Calculated properties

Hf2ZrSnO8 (space group No. 111); SevenNet-0 (machine-learned potential) (remark: without LO-TO splitting); ω_max(Γ) 694 1/cm
VNbSe4 (space group No. 14), spins antiparallel between neighbouring (001) planes; HSEsol; calculated bandgap 0.00 eV
Sc2YGaSiO8 (space group No. 8); r2SCAN meta-GGA (remark: doubtful); hole effective mass (harmonic mean over directions) 2.785 mₑ
LuYAl2O6 (space group No. 123), at p = 6 GPa; DFT (PBEsol); dilatation ΔV/V -2.578 %
ScGa3 (space group No. 221), in the LuGa3 lattice; DFT (PBE); D(E) averaged from about 0.2 eV below to about 0.2 eV above EF 0.438 states/eV per atom; avg. Fermi velocity vF 6.846 10⁵ m/s; isotropically averaged Drude plasma energy 6.855 eV; directionally averaged resistivity–mean free path product 8.950 10⁻¹⁶ Ω m²
alpha-MnBi; rSCAN; calculated bandgap 0.00 eV [measured: band gap 0 eV (low-temperature phase, NiAs type, metallic, no gap)]
Ag2In (space group No. 194), in the Cu2In lattice; DFT (PBEsol); calculated bandgap 0.00 eV
NbZr2O6 (space group No. 164); MACE-MPA-0 (machine-learned potential); V/N 11.1 Å^3/atom
LiFeNbO4 (space group Imma), -2.4% uniaxial strain along [100]; PET-OMat-S (machine-learned potential); elastic strain energy 1.998 meV per atom; tension-positive uniaxial stress -2.250 GPa
SrMgSe2 (space group No. 166), under biaxial strain of +1.5% in the (0001) plane, other dimensions fixed; PET-OMat-S+D3(BJ) (machine-learned potential) (remark: without LO-TO splitting); ω_max(Γ) 250 1/cm
tetragonal SrZrO3 (space group No. 140); DFT (PBEsol) (remark: doubtful: it includes the strain energy of another functional's geometry); E_f -3.51 eV atom⁻¹ [measured: SrZrO3 (Pnma): formation enthalpy -1778.2 kJ/mol (298 K)]
ZrTi4N5 (space group No. 87); GFN1-xTB (tight binding); V/N 9.3 Å^3/atom
CrCoBr4 (space group No. 65); r2SCAN meta-GGA; magnetic moment per atom 0.17 μ_B/atom
wolframite-type ScTaO4 (space group No. 13); DFT (PBE); E_f -3.19 eV atom⁻¹
WSiC2 (space group No. 186), -3% uniaxial deformation along [0001]; DFT (PBE); calculated bandgap 0.00 eV
BiGa2N3 (space group No. 156); r2SCAN meta-GGA (remark: doubtful: the gap is so narrow that the bands may be crossed or inverted); calculated Eg^dir 0.250 eV
TaVO4 (space group No. 65); DFT (PBE); D(E) averaged from about 0.2 eV below to about 0.2 eV above EF 0.516 states/eV per atom; spin polarization near the Fermi level 94.57 %
AgHF2 (space group No. 166); r²SCAN+D4; softest optical mode frequency at q = 0 (negative if unstable) 118.3 1/cm
Ta2MoO8 (space group No. 65); DFT (PBEsol); calculated bandgap 0.00 eV
PtCuAl4 (space group No. 123); DFT (PBE); V/N 17.2 Å^3/atom
LaMnO3 (space group No. 221), at p = 9 GPa; DFT-LDA; D(E) averaged from about 0.2 eV below to about 0.2 eV above EF 0.275 states/eV per atom; spin polarization near the Fermi level -24.82 %; maximum local spin moment 2.858 μ_B [measured: LaMnO3 (Pnma) at ambient pressure: ordered moment 3.7 μB (for Mn)]
rutile-type ZnF2, +0.8% uniaxial deformation along [100]; HSE06@PBE; calculated Eg^dir 6.103 eV [measured: unstrained ZnF2 (P42/mnm): band gap 7.0 eV]
SrCaS2 (space group No. 123); HSE06@PBE; calculated bandgap 3.57 eV
RbSnBr3 (space group No. 221), +0.5% (111) biaxial strain; PBE+D3(BJ)+SOC (remark: doubtful: the gap is so narrow that the bands may be inverted); CBM effective mass 0.06 mₑ